DFT results

ZrRhSi (space group P-62m) was studied in r²SCAN, where its V_zz(Zr) equals 0.82 ×10²¹ V/m², its quadrupole asymmetry parameter for zirconium equals 0.14, its Zr quadrupolar coupling constant C_Q (absolute value) equals 3.51 MHz, its highest pure quadrupole resonance frequency of zirconium equals 1.05 MHz, its V_zz(Rh) equals -2.70 ×10²¹ V/m² and its quadrupole asymmetry parameter for rhodium equals 0.39.
Within r²SCAN+rVV10, Sr2ScAlSe5 (space group Cmc21) is found to have a V_zz(Sc) of 0.88 ×10²¹ V/m², a quadrupole asymmetry parameter for scandium of 0.77, a Sc quadrupolar coupling constant C_Q (absolute value) of 4.71 MHz, a highest pure quadrupole resonance frequency of scandium of 0.944 MHz, a V_zz(Al) of -1.44 ×10²¹ V/m² and a quadrupole asymmetry parameter for aluminum of 0.78.
monoclinic Ga5Fe2Ti4 (space group P2/m, monoclinic) was studied in r²SCAN, where its V_zz(Fe) equals -3.04 ×10²¹ V/m² and its quadrupole asymmetry parameter for iron equals 0.55.
Within r²SCAN+rVV10, triclinic C20H16Cl2O4 (space group P-1, triclinic) is found to have a V_zz(Cl) of 34.3 ×10²¹ V/m², a quadrupole asymmetry parameter for chlorine of 0.11, a Cl quadrupolar coupling constant C_Q (absolute value) of 67.7 MHz and a highest pure quadrupole resonance frequency of chlorine of 33.9 MHz.